First-principles data

| formula | case | method | remark | result |
|---|---|---|---|---|
| CH$_3$CNCH(a) → CH$_2$CNCH(a) + H(a) on the Ir(111) facet | - | RPBE//rev-vdW-DF2 | not checked against measurements | reaction energy with each species adsorbed separately 0.11 eV |
| amorphous MoO3 with 4.1 OH per nm² (a model of molybdenum's native oxide) | reaction Ru(C6H6)(chd) → Ru(C6H6)* + chd (Ru(C6H6)(chd) = (benzene)(1,3-cyclohexadiene)ruthenium), 1.46 nm² cell | r2SCAN+rVV10 | not checked against measurements; one patch of a glass that a learned potential made | ΔE$_{rxn}$ (separated reactants → separated products) -0.65 eV |